Computed values

MPB, on r2SCAN+rVV10 with the gap of HSE06 run on chalcopyrite lithium indium telluride finished: shortest wavelength at which a waveguide's dispersion is anomalous = 902 nm
MPB, on r2SCAN with the gap of HSE06 run on Be2Ga4GeO14Sn2 (P1, #1) finished: shortest wavelength at which a waveguide's dispersion is anomalous = 571 nm
MPB, on r2SCAN with the gap of HSE06 run on GeHf7O32Zr8 (I-42m, #121) finished: shortest wavelength at which a waveguide's dispersion is anomalous = 504 nm